According to an index that was given by hand, PrOs4B4 in P42/n (gap: HSE06) (remark: with an index that was given by hand) has a best focus (BF) difference between two pitches on the photomask of 5.4 nm, a thickness for OD 3 at 193 nm of 48 nm, a contrast of the reticle's dense line/space pattern of 97.4 %, a film refractive index at 193 nm of 2.50 and a thin-film extinction coefficient (k) at λ = 193 nm of 2.13. According to r2SCAN, cubic Nb<sub>2</sub>WRe in Fm-3m has a net transport spin polarization along the majority-spin direction of 0.00 %, a ħω_p (minimum over directions) of 7.22 eV, a maximum plasma frequency over all directions of 7.22 eV, a product of bulk resistivity and electron mean free path of 8.4 10⁻¹⁶ Ω m², a ρλ along the best axis of 8.4 10⁻¹⁶ Ω m² and a ρ<sub>0λ</sub> along the worst transport axis of 8.4 10⁻¹⁶ Ω m². At the HSE06 level, cubic MnRh<sub>2</sub>O<sub>4</sub> in Fd-3m (temperature: 300) shows a proportion of heat-carrying phonon scattering due to 4-phonon interactions at 300 K (Peierls-Boltzmann equation, HSE06 hybrid functional) of 5.7 % and a Λ<sub>50</sub> at 300 K (phonon BTE, HSE06) of 174.2 nm. At the r2SCAN level, tetragonal Ta<sub>2</sub>Mo<sub>3</sub> in I4/mmm shows a shear modulus of 100 GPa and a Young's modulus of 264 GPa. According to r²SCAN, from the optical spectrum, cubic Mg<sub>2</sub>Hf<sub>6</sub>CN<sub>7</sub> in Fm-3m has a plasma frequency of the conduction electrons of 5.76 eV. At the r²SCAN0, of the electrons alone, at long wavelengths level, CsYHf2O6 in P-31m shows a birefringence magnitude of 0.235 and a RI of 1.660. According to r2SCAN, the (11-26) surface of Ca2Pd3Zn in R-3m has a specific surface energy of 1.13 J/m². According to r²SCAN+rVV10, the (010) face of orthorhombic Cd<sub>5</sub>P<sub>2</sub>I<sub>4</sub> in C222 (remark: may be polar) has a specific surface energy of 0.58 J/m². According to r2SCAN, TbAlB4 in Pbam has a ΔH<sub>f</sub> of -0.55 eV atom⁻¹. At the r²SCAN+rVV10 level, BaSn5S6 in P21 shows a density ρ of 5.01 g/cm^3, an energy above the lowest-energy combination of other phases of 38 meV/atom and a cohesive energy E<sub>c</sub> of 3.99 eV atom⁻¹. At the HSE06 level, trigonal BeSnTe<sub>2</sub> in P3m1 shows a calculated E<sub>gap</sub> of 0.22 eV. According to r²SCAN+rVV10, HgIn2S4 in Fd-3m (temperature: 300) has a r2SCAN BTE lattice thermal conductivity along c at 300 K of 1.76 W/(m·K). According to PBEsol, monoclinic KTlSc<sub>4</sub>Te<sub>8</sub> in C2/m has a total magnetic moment per atom of 0.00 μ_B/atom. According to r2SCAN, the (101) face of orthorhombic MgAl<sub>3</sub>GeN<sub>5</sub> in C222<sub>1</sub> has a specific surface energy of 2.25 J/m². At the r2SCAN level, orthorhombic Sr<sub>2</sub>Bi<sub>2</sub>ZnTi<sub>3</sub>O<sub>12</sub> in Cmm2 shows a total magnetic moment per atom of 0.00 μ_B/atom. At the isotropic Eliashberg theory in r²SCAN level, Mo2TcC in R-3m (spin-orbit: if heavy) shows a superconducting critical temperature T<sub>c</sub> from the isotropic Eliashberg equations of 15.4 K. According to r2SCAN, the (001) face of tetragonal ordered RbGa<sub>0.5</sub>Al<sub>0.5</sub>Sn<sub>2</sub> in I-42d has a work function φ of 2.45 eV. According to r²SCAN+rVV10, orthorhombic NbW<sub>5</sub>B<sub>3</sub> in Ima2 has a ΔH<sub>f</sub> of -0.33 eV atom⁻¹. According to Boltzmann equation in r²SCAN+rVV10, orthorhombic YGeTe<sub>3</sub> in Cmc2<sub>1</sub> (temperature: 300) has an orientation-averaged phonon thermal conductivity at 300 K from r²SCAN Boltzmann transport calculations of 2.87 W/(m·K), a minimum over directions of the lattice thermal conductivity κ<sub>l</sub> at 300 K from r2SCAN Boltzmann transport of 0.95 W/(m·K), a ratio of κ<sub>L</sub> in the most conductive direction to that in the least conductive at 300 K (Boltzmann transport, r²SCAN) of 4.10, an average relative linewidth ⟨Γ/ω⟩ at 300 K from the r2SCAN phonon Boltzmann equation of 1.10 % and an off-diagonal share of the lattice thermal conductivity at 300 K from r2SCAN Boltzmann transport of 2.63 %. According to r2SCAN, ScMgTe₂ in Pmma has a net transport spin polarization along the majority-spin direction of 0.00 %, a ħω_p (minimum over directions) of 2.38 eV, a maximum plasma frequency over all directions of 3.25 eV, a product of bulk resistivity and electron mean free path of 28.8 10⁻¹⁶ Ω m², a ρλ along the best axis of 20.5 10⁻¹⁶ Ω m² and a ρ<sub>0λ</sub> along the worst transport axis of 36.6 10⁻¹⁶ Ω m². At the r²SCAN+rVV10 level, calcite-type AlBO3 in R-3c shows a calculated E<sub>gap</sub> of 6.88 eV. According to r2SCAN, LiCa2Ga2N2F in I4/mmm has a density ρ of 3.86 g/cm^3, an energy above the lowest-energy combination of other phases of 114 meV/atom, a cohesive energy E<sub>c</sub> of 4.07 eV atom⁻¹ and an electronic density of states at the Fermi level N(E<sub>F</sub>) of 0.11 per eV per atom. According to r²SCAN+rVV10, orthorhombic Sc<sub>2</sub>BiTe in Pbcm has a total magnetic moment per atom of 0.00 μ_B/atom. According to PBEsol, monoclinic ScZr<sub>4</sub>AlSi<sub>2</sub>N in C2/m has a volume per atom of 17.0 Å³ per atom. At the r²SCAN+rVV10 level, K15Bi17O32 in C2 shows a highest nuclear quadrupole resonance frequency of ²⁰⁹Bi of 317.7 MHz. According to r2SCAN, Sr7Ru3O13 in P4/mmm has a K<sub>0</sub> of 140 GPa. At the r²SCAN+rVV10 level, triclinic (C<sub>2</sub>H<sub>6</sub>)(CH<sub>4</sub>)(HCl)<sub>2</sub>(PCl<sub>2</sub>F) in P-1 shows a K<sub>0</sub> of 6 GPa. According to r²SCAN, static, by perturbation theory, monoclinic Li<sub>2</sub>SrPbV<sub>2</sub>O<sub>8</sub> in Pc has a powder-averaged static SHG coefficient of 3.62 pm/V and a maximum static SHG coefficient for parallel polarizations of 5.95 pm/V. At the r²SCAN, for the best-conducting or the mean polarisation level, monoclinic Sc<sub>3</sub>S<sub>4</sub> in C2/m shows a first plasmon energy E<sub>p</sub> (best-conducting or mean polarisation) of 1.47 eV. At the HSE06 level, SrLaAlGeO6 in F-43m shows a volume per atom of 10.9 Å³ per atom. At the r2SCAN level, orthorhombic Zn<sub>2</sub>BeO<sub>3</sub> in Imm2 shows a ΔH<sub>f</sub> of -2.02 eV atom⁻¹. At the r2SCAN level, tetragonal Pd<sub>4</sub>Cu<sub>2</sub>S in P4/mmm shows a second-largest principal plasma energy ħω_p as a fraction of the largest of 0.83, a total solar absorptance of a smooth, flat surface of 38 %, a T<sub>vis</sub> (daylight, 10 nm thick film) of 24 %, a localized surface plasmon resonance quality factor −ε<sub>1</sub>/ε<sub>2</sub> at 633 nm of 0.40, a reflectance at 633 nm of 65 % and a variation of reflectance R with polarisation at 633 nm of 4 points.